Simulation summary

C–Lu pair (neutral atoms, isolated), lowest state found, E(AB) − E(A) − E(B) | scalar-relativistic MP2 (remark: not checked against measurements) | pair potential V(r) at r = 0.6 Å: 358.9 eV | pair potential V(r) at r = 0.7 Å: 205.7 eV | pair potential V(r) at r = 0.8 Å: 117.7 eV | pair potential V(r) at r = 0.9 Å: 67.10 eV | pair potential V(r) at r = 1 Å: 38.22 eV | pair potential V(r) at r = 1.1 Å: 21.66 eV